amorphous Ga-Zn-O with Ga:Zn = 2:1, Ga atom (bonded to 4 O at 1.80 to 1.87 Å), defect-free, quenched sample 3 by LAK on r2SCAN geometries (remark: such values missed their lab check; a learned potential made the glass) → gallium-71 quadrupolar coupling C_Q 17.2 MHz